First-principles data

| compound | case | theory | remark | quadrupole coupling C_Q of ¹⁷O [MHz] |
|---|---|---|---|---|
| InGaZnO4 with an amorphous structure | O atom (bonded to 2 In and 1 Ga; 3.69 Å from the defect) at interstitial H (charge +1; as a hydroxyl; nearest metals Ga at 2.5 Å, Zn at 2.5 Å, Zn at 2.7 Å, Ga at 2.7 Å and Ga at 2.8 Å) | HSE06 on r²SCAN geometries | such values missed their lab check; a learned potential made the glass; includes a lasting rearrangement of the glass | 4.22 |